| Compound | System | Functional | Shortest Cl-Mo distance [Å] | Bader charge of the Cl solute [e] | Expansion normal to the boundary, relative to the clean one [Å] |
|---|---|---|---|---|---|
| Cl at the Σ3 (112)[1-10] symmetric tilt grain boundary (coherent twin) in bcc Mo | substitutional (Mo replaced), solute loading 2.74 atoms per nm² | r²SCAN | 2.44 | -0.80 | 0.00 |